crystal, space group, case, functional, remark, electronic dielectric constant, expt.
wolframite WNiO4, -, on the r2SCAN+rVV10 structure, HSE06 hybrid DFT, on the structure from r²SCAN+rVV10, 5.02, -
BaGa2Si2O8, C2/c, -, r2SCAN meta-GGA, -, 2.70, -
NiBaF4, No. 36, -, RPBE, -, 2.82, -
rocksalt SrO, -, on the r2SCAN structure, DFT (PBEsol), on the structure from r²SCAN, 3.86, electronic permittivity = 3.31 (square of refractive index)
ZnSm2BaO5, No. 62, -, RPBE, -, 4.60, -
Ba2ZnSi2O7, C2/c, -, DFT (PBE), -, 3.15, -
wurtzite ZnS, P63mc, -, PBE0, -, 5.07, "ZnS (phase not stated): electronic permittivity = 5.13 (single crystal, square of refractive index extrapolated to long wavelength, prism refraction)"
rocksalt PbS, -, -, r2SCANh, -, 13.0, electronic permittivity = 17.9 (298 K)
monoclinic AlNa3F6, -, -, r2SCAN0, -, 1.78, -
ZnGd2BaO5, No. 62, on the r2SCAN+rVV10 structure, HSE06 hybrid DFT, on the structure from r²SCAN+rVV10, 4.12, -
CdCl2-type NiCl2, R-3m, -, PBE+U, -, 3.15, -
2H-MoSe2, -, -, HSE06+D3, -, 13.3, "electronic permittivity = 17.1 (2H, in the basal plane, infrared reflectivity)"